Simulation summary

With HSE03, we obtain for Pb4Hf3ZrS12 [Pm] (remark: doubtful: it includes the strain energy of another functional's geometry) an energy of mixing ΔE_mix (reference states: PbZrS3 and PbHfS3, both in space group Pnma) of 0.257 meV atom⁻¹.